We ran DFT (PBEsol) on alpha-elemental bismuth (-1.5% uniaxial strain along [11-20]) (remark: doubtful: the k-mesh, or the interpolation on it, may be too coarse) and found that its density of states within about 0.2 eV of the Fermi level is 0.108 states/eV per atom. When TiWAl10 in P312 (+0.5% biaxial strain in the (0001) plane) is calculated with DFT (PBEsol), the volume is 15.6 Å³ per atom. When RbCN in Pmmn, #59 is calculated with DFT (LDA), the mean electron effective mass is 1.05 electron masses. When Ta2W5 in R-3m is calculated with HISS, the computed band gap is 0.00 eV.